{"formula": "CCHCCHCHO + O → CCHCCHCO + OH reaction with all species adsorbed on Ru(0001)", "xc": "harmonic transition-state theory on RPBE//rev-vdW-DF2", "log10 of the forward rate constant in s⁻¹ at 200 °C, per site at unit coverages": -3.0, "log10 of the forward rate constant in s⁻¹ at 300 °C, per site at unit coverages": -0.2, "log10 of the forward rate constant in s⁻¹ at 400 °C, per site at unit coverages": 1.8, "lg(k_rev/s⁻¹) at 300 °C, site-normalised, unit coverages": 2.5}